1. Cr₄CP₃ (space group C2): mBEEF (remark: doubtful: it includes the strain energy of another functional's geometry) enthalpy of mixing ΔH_mix from the Cmcm end members CrP and CrC 100.3 meV atom⁻¹